First-principles data

Formula, Symmetry, Case, Functional, Remark, Result, lab value
GeSe2, I-42d, "neutral Se vacancy, 30-atom cell, Ge-rich", SCAN, doubtful: it includes the strain energy of another functional's geometry, E_form 1.02 eV, -
Cd3S2Se, "Cc, no. 9", "(010) face, 10.9 Å slab", BLYP+D3, doubtful: it includes the strain energy of another functional's geometry, specific surface energy 0.59 J/m^2, -
K2SCl6, "C2/m, no. 12", -, PET-OMAD-S (machine-learned potential), -, bulk modulus K 16 GPa, -
ZrAuZn4, "P6/mmm, no. 191", "neutral vacancy on the Zn sublattice, 36-atom simulation cell, with respect to the elemental phases", r²SCAN, -, E_form 0.43 eV, -
L12 VRh3, -, "substitutional Sb on the vanadium site, site fraction 1/8", MS-PBEl, -, density of electronic states g(E) within roughly 0.4 eV on either side of the Fermi level 0.624 states/eV per atom, -
orthorhombic Fe3B, -, -, GGA-PBEsol, -, net spin moment 1.26 Bohr magnetons per atom, -
Sn3CuO4, "Amm2, no. 38", "2D sheet, 1 ML", MS-PBEl, doubtful, electron work function 4.50 eV, -
chalcopyrite MgSiP2, I-42d, "Nb substituting for Mg, 1 in 10", HSE, doubtful: it includes the strain energy of another functional's geometry, substitution energy 2.48 eV, -
NbPdGa, "I4mm, no. 107", -, r²SCAN, -, mean atomic volume 15.5 A^3/atom, -
MgGa, "Cmcm, no. 63", "(010) face, 9.8 Å slab", TM, doubtful, density of electronic states g(E) within roughly 0.2 eV on either side of the Fermi level 0.393 states/eV per atom, -
RhCoNiAl3, "P3m1, no. 156", "(11-20) face, 8.2 Å slab", optB88-vdW, -, electron work function 4.78 eV, -
AuRhO2, P63/mmc, "neutral Au-on-Rh antisite, 32-atom cell", r²SCAN, "doubtful: the moment doesn't fit the electron count, so bands are partly filled on this k-mesh", net μ_spin per cell 1.754 μB; maximum atom-resolved spin moment 0.734 μB, -
TiW4, "I4/m, no. 87", "(101) face, 8.6 Å slab", EAM (force field), -, specific surface energy 2.76 J/m^2, -
SrOs2O6, "P-31m, no. 162", -, r2SCAN+D3(BJ)-ATM, -, formation energy from the elements -1.61 eV per atom, -
Sr2FeO3, "Immm, no. 71", -, r²SCAN, -, maximum atom-resolved spin moment 3.476 μB, Sr2FeO3 (phase not stated): ordered moment 3.1 μB (for Fe)
Co4NiCu3, "R-3m, no. 166", "neutral vacancy on the Co sublattice (next to 6 Co and 6 Cu), simulation box of 32 atoms", GGA-PBEsol, -, density of electronic states g(E) within roughly 0.4 eV on either side of the Fermi level 1.104 states/eV per atom; degree of spin polarisation around EF -65.62 %; net μ_spin per cell 25.59 μB; maximum atom-resolved spin moment 1.669 μB, -
TiNbC, "R3m, no. 160", "(11-20) face, 7.7 Å slab", AM05, -, density of electronic states g(E) within roughly 0.2 eV on either side of the Fermi level 0.904 states/eV per atom, -
YbCdGe, "P31m, no. 157", "neutral antisite Yb on the Cd sublattice, simulation box of 27 atoms", HSE, doubtful, density of electronic states g(E) within roughly 0.4 eV on either side of the Fermi level 0.085 states/eV per atom, -
Co2AsPS2, "Pm, no. 6", -, PET-OMat-S (machine-learned potential), -, "energy of mixing ΔE_mix (reference states: CoPS and CoAsS, both in space group Pmn21) 11.73 meV atom⁻¹", -
BaAuZnIn, "R3m, no. 160", "(11-20) face, 9.1 Å slab", HSE, doubtful: this k-mesh is coarse for a metal, electron work function 3.13 eV, -
ordered AlP0.5Sb0.5, "I-42d, no. 122", "substitutional Se on the Sb site, site fraction 1/10", HSE, -, calculated largest spacing between adjacent energy levels near the Fermi level 1.753 eV; calculated highest occupied to lowest unoccupied eigenvalue gap 0.000 eV, -
ZrAgAl, -, "film, in (100) orientation,, around 11 angstroms thick, outermost silver swapped out for copper", GGA-PBEsol, -, average nearest-neighbour interatomic distance 2.708 Å; vertical height h between the lowest and highest atoms 8.983 Å; dNN between a substituted site and the rest of the film 2.475 Å, -
Sr2TiRuO6, "Fm-3m, no. 225", "neutral antisite Ti on the Sr sublattice, simulation box of 40 atoms", r²SCAN, -, density of electronic states g(E) within roughly 0.4 eV on either side of the Fermi level 0.205 states/eV per atom; degree of spin polarisation around EF -91.24 %; net μ_spin per cell 6 μB; maximum atom-resolved spin moment 1.188 μB, -
SnBr2, "P-3m1, no. 164", "2D sheet, 2 monolayers", r2SCAN+rVV10, -, average nearest-neighbour interatomic distance 2.997 Å; vertical height h between the lowest and highest atoms 9.775 Å; average spacing between adjacent layers 6.405 Å, -
CaPtAl, "Pbcm, no. 57", "(010) face, 15.1 Å slab", rev-vdW-DF2, -, density of electronic states g(E) within roughly 0.2 eV on either side of the Fermi level 0.366 states/eV per atom, -
Sc4Pd2Al, "R-3m, no. 166", "(0001) face, 14.7 Å slab", PET-OMat-S (machine-learned potential), -, specific surface energy 0.85 J/m^2, -
Cs4KLiFe2F12, R-3m, -, vdW-DF-C09, doubtful, calculated largest spacing between adjacent energy levels near the Fermi level 1.566 eV, -
ordered GaSe0.5S0.5, -, "neutral antisite S on the Ga sublattice (next to 1 Ga, 2 S and 1 Se) in a sheet, simulation box of 32 atoms", vdW-DF2, -, net μ_spin per cell 1 μB; maximum atom-resolved spin moment 0.354 μB, -
CrB-type LaGa, -, "(100) face, 6.7 Å slab", GGA-PBEsol, -, electron work function 3.18 eV, -
Sr2InSn, P21/m, "(100) surface, 12.5 Å film", HSE, -, calculated electronic band gap 0.00 eV, -
Cs2PbGe2Te4, "C2/m, no. 12", -, GGA-PBEsol, -, formation energy from the elements -0.49 eV per atom, -
Sc2SiSe, "Cmcm, no. 63", "(001) face, 3.7 Å slab", HSE, -, calculated electronic band gap 0.00 eV, -